formula & functional & remark & structural energy difference relative to the P31c form [meV per atom] \\
\hline
willemite-II Si$_3$N$_4$ & r²SCAN & doubtful: it includes the strain energy of another functional's geometry & 95.89 \\